Computed values

Compound, Symmetry, Case, Theory, Remark, Strain energy [meV/atom]
Sn3Ni2Cu4Sb3, R32, +2% biaxial strain in the (11-20) plane, r2SCAN, doubtful, 6.547